DFT results

| crystal | case | method | result |
|---|---|---|---|
| gas-phase ligand exchange Rh(C2H4)2(acac) + SiH3N(CH3)2 → Rh(N(CH3)2)(C2H4)2 + SiH3OC(CH3)(CHC(CH3)(O)) | acac: acetylacetonate | ωB97X-D3(BJ) | r(Rh–O) of the reacting bond in the first reactant 2.05 Å; Mayer bond order (MBO) of the reactive Rh–O bond in the first reactant 0.72; Hirshfeld atomic charge on rhodium in reactant 1 0.36 e; separation between the Si and N atoms of the second reactant's reacting bond 1.72 Å; BO_Mayer(Si–N) of the reacting bond in reactant 2 1.11; q<sub>Hirshfeld</sub>(Si) in reactant 2 0.34 e |
| the gas-phase protolysis RhF6 + CH3C(O)OH → Rh(CH3C(O)O)F5 + HF | - | ωB97X-D3(BJ) | distance between the newly bonded Rh and O atoms in the first product 2.03 Å; BO_Mayer(Rh–O) of the new bond in product 1 0.54; Hirshfeld charge of Rh in the first product 0.89 e; r_H–F (new bond in product 2) 0.93 Å; Mayer bond index for the H-F bond formed in the second product 0.97 |
| the reactant complex of the gas-phase protolysis Rh(hfac)(CO)2 + (CH3)3CNH2 → Rh((CH3)3CNH)(CO)2 + Hhfac | singlet; Hhfac: hexafluoroacetylacetone (enol), hfac: hexafluoroacetylacetonate | ωB97X-D3(BJ) | Rh–O distance (bond broken in the reaction) 2.05 Å; bond order (Mayer) of the Rh–O bond broken on going from reactants to products 0.31; H–N distance (bond broken in the reaction) 1.03 Å; bond order (Mayer) of the H–N bond broken on going from reactants to products 0.93; Rh–N distance (bond formed in the reaction) 2.12 Å; Rh–N Mayer BO (bond made in the reaction) 0.46 |